First-principles data

| Compound | Space group | System | Theory | Remark | Result |
|---|---|---|---|---|---|
| Hf4AlC2Se | P-6m2 | S substituting for Se, 1 in 4 | OFR2 | doubtful: it includes the strain energy of another functional's geometry | substitution energy -0.74 eV |
| orthorhombic Mg3MnN3 | No. 63 | neutral vacant manganese site (Va_{Mn}), 28-atom supercell, referenced to the pure elements | MACE-MPA-0 (machine-learned potential) | - | E_form 2.78 eV |
| trigonal Sc3PtAu2In3 | No. 157 | cadmium on the gold site (Cd_{Au}), 1 of 6 replaced | r2SCAN | - | substitution energy 1.29 eV |
| AlB4P3As2 | R3m | neutral Al vacancy, 70-atom cell, from the pure elements | r²SCAN+D4 | - | E_form 0.63 eV |